Calculated properties

O trapped at a vacancy of C in TiC [Fm-3m] (O next to 6 Ti) was studied in r²SCAN+rVV10 on rescaled r²SCAN geometries (remark: not checked against measurements), where its interstitial O–vacancy binding energy without zero-point correction (positive = attractive) equals 4.32 eV and its E_b(O–vacancy) for interstitial O (positive = bound, incl. r²SCAN ZPE) equals 4.32 eV.
Within r²SCAN+rVV10 on rescaled r²SCAN geometries, the V_N–O complex in hexagonal Ta5N6 [P6_3/mcm, #193] (O coordinated by 5 Ta and 1 N) (remark: not checked against measurements; the real crystal is probably full of vacancies, unlike this ideal one) is found to have an interstitial O–vacancy binding energy without zero-point correction (positive = attractive) of 4.52 eV and an E_b(O–vacancy) for interstitial O (positive = bound, incl. r²SCAN ZPE) of 4.56 eV.